| formula | space group | system | method | result |
|---|---|---|---|---|
| triclinic TeSe3O | P1 | 300 K | r²SCAN+rVV10 | lattice thermal conductivity along the a axis 0.61 W m-1 K-1; κ_L,b 0.70 W m-1 K-1; LTC along the c-axis 0.55 W m-1 K-1 |
| monoclinic LiFeGe2O6 | C2/c | 300 K | r²SCAN+U | lattice thermal conductivity along the a axis 4.7 W m-1 K-1; κ_L,b 4.8 W m-1 K-1; LTC along the c-axis 7.7 W m-1 K-1 |
| orthorhombic CoGe | Pnma | 600 K | r²SCAN | lattice thermal conductivity along the a axis 9.6 W m-1 K-1; κ_L,b 6.9 W m-1 K-1; LTC along the c-axis 6.9 W m-1 K-1 |
| tetragonal CdAu2F8 | P4/mcc | 300 K | r²SCAN | lattice thermal conductivity along the a axis 1.3 W m-1 K-1; κ_L,b 1.3 W m-1 K-1; LTC along the c-axis 1.9 W m-1 K-1 |
| orthorhombic TmCuB5O10 | Ibam | 300 K | r²SCAN | κ_lat 5.4 W m-1 K-1; lattice thermal conductivity without isotope scattering 5.5 W m-1 K-1; phonon thermal conductivity κ_ph in grains of size 100 nm 4.3 W m-1 K-1; lattice thermal diffusivity α_L 2.2 mm²/s; isochoric heat capacity Cv 2.43 MJ/(m³ K); heat-capacity-weighted mean anharmonic linewidth relative to frequency (%) 1.8 |
| Sc2(TeO3)3 | P63/m | at 300 K | r²SCAN | κ_lat 1.7 W m-1 K-1; lattice thermal conductivity without isotope scattering 1.8 W m-1 K-1; phonon thermal conductivity κ_ph in grains of size 100 nm 1.4 W m-1 K-1; lattice thermal diffusivity α_L 0.92 mm²/s; isochoric heat capacity Cv 1.89 MJ/(m³ K); heat-capacity-weighted mean anharmonic linewidth relative to frequency (%) 3.2 |
| orthorhombic MnGeN2 | Pna2_1 | 300 K | r²SCAN | lattice thermal conductivity along the a axis 44 W m-1 K-1; κ_L,b 38 W m-1 K-1; LTC along the c-axis 46 W m-1 K-1 |
| La3AlVS7 | P63 | at 300 K | r²SCAN | lattice thermal conductivity along the a axis 1.8 W m-1 K-1; κ_L,b 1.8 W m-1 K-1; LTC along the c-axis 3.1 W m-1 K-1 |